Calculated properties

formula; space group; case; functional; remark; γ_surf [J m⁻²]
MgSn2Br6(10-10) slab; P-31m, #162; film thickness 18.2 Å; PET-OMAD-S (machine-learned potential); -; 0.17
ThPdSn(110) slab; F-43m, #216; film thickness 14.2 Å; TPSS; doubtful: it includes the strain energy of another functional's geometry; 1.42
Ga5P2As3(11-20) slab; R3m, #160; film thickness 3.9 Å; PBEsol+D3; doubtful: it includes the strain energy of another functional's geometry; 0.78
SnGeO4; Cmmm; (010) surface, 13.1 Å film; DFT-LDA; doubtful: it includes the strain energy of another functional's geometry; 1.35
rhombohedral Sb(11-20) slab; R-3m, #166; film thickness 6.6 Å; DFT-LDA; doubtful: it includes the strain energy of another functional's geometry; 0.62
RuNiGe2(010) slab; Pmc21, #26; film thickness 18.5 Å; MACE-MPA-0 (machine-learned potential); -; 2.11
Cu2GaAl2(11-20) slab; P3m1, #156; film thickness 8.2 Å; PET-OMat-S (machine-learned potential); -; 0.89
FePd(11-20) slab; R-3m, #166; film thickness 5.4 Å; DFT (PBE); -; 1.64